According to r2SCAN meta-GGA, Al5Pt3Sr2 (space group #72) has an average QTAIM charge of Sr of 1.35 e, an average QTAIM charge of Pt of -2.97 e and an average QTAIM charge of Al of 1.24 e.
According to r2SCAN meta-GGA, ZnAuZrSc (space group #25) has an average QTAIM charge of Sc of 1.55 e, an average QTAIM charge of Zr of 1.26 e, an average QTAIM charge of Au of -1.69 e and an average QTAIM charge of Zn of -1.13 e.
At the r²SCAN+rVV10 level, C10H18CaO5 (space group #2) shows an average QTAIM charge of Ca of 1.67 e, an average QTAIM charge of H of 0.07 e, an average QTAIM charge of C of 0.36 e and an average QTAIM charge of O of -1.30 e.
According to r²SCAN+U+rVV10, Mn2CaRbI8 (space group #147) has an average QTAIM charge of Rb of 0.89 e, an average QTAIM charge of Ca of 1.51 e, an average QTAIM charge of Mn of 1.16 e and an average QTAIM charge of I of -0.59 e.